Simulation summary

* Ta$_3$Si$_2$ (No. 127): r2SCAN K$_0$ 225 GPa
* Tl$_7$Te$_5$ (No. 12): r2SCAN K$_0$ 16 GPa
* MnGe$_2$Se$_4$ (No. 62): r2SCAN K$_0$ 30 GPa
* CdGa$_4$As$_4$S (No. 160): r2SCAN K$_0$ 70 GPa